DD-PBE0 on HSE06 geometries run on AlN, Al interstitial, charge 0, spin 1/2, about Cs symmetry, nucleus: Al with 4 N at 1.87 to 1.91 Å, 2.83 Å from the atom with the most spin finished: aluminum-27 nuclear quadrupole coupling eQV_zz/h = -2.33 MHz, local spin population from Voronoi analysis = 0.008 electrons
DD-PBE0 on HSE06 geometries run on corundum (Al2O3), O interstitial, charge +1, spin 1/2, about C1 symmetry, nucleus: Al with 6 O at 1.75 to 1.94 Å, 1.76 Å from the atom with the most spin finished: aluminum-27 nuclear quadrupole coupling eQV_zz/h = -12.1 MHz, local spin population from Voronoi analysis = -0.007 electrons